Calculations on the abstraction Hf(CH3O)4(g) + Br(g) → Hf(CH3O)3(HCHO)(g) + HBr(g) with collision-limit rate theory on PW6B95-D3(BJ)//ωB97X-D3(BJ) (remark: not checked against measurements; no saddle was found, and the real rate may be far lower) yield an upper-bound log₁₀[k∞(100 °C)/(cm³ molec⁻¹ s⁻¹)] of -10.1, an upper-bound log₁₀[k∞(200 °C)/(cm³ molec⁻¹ s⁻¹)] of -9.6, an upper-bound log₁₀[k∞(300 °C)/(cm³ molec⁻¹ s⁻¹)] of -9.5 and an upper-bound log₁₀[k∞(400 °C)/(cm³ molec⁻¹ s⁻¹)] of -9.4.